## Ba3Ga4Ge4 (C2/m)
r2SCAN meta-GGA results
germanium 4s occupation number per atom: 1.4
DOS-weighted average of E − EF over occupied Ge 4s states: -8.71 eV
germanium 4p occupation number per atom: 3.1
DOS-weighted average of E − EF over occupied Ge 4p states: -3.02 eV

## Rb2Pd3PtO6 (R-3m, rhombohedral)
r²SCAN shifted to the HSE06 gap results
photon energy hν at the 1 per micron onset of direct absorption: 2.96 eV
calculated absorption onset energy minus bandgap: 0.26 eV
photon energy hν at the 10 per micron onset of direct absorption: 3.78 eV
α_dir(589 nm): 0.00 per μm
ideal solar cell efficiency for a 0.5 μm thick absorber with direct absorption only: 4.3 %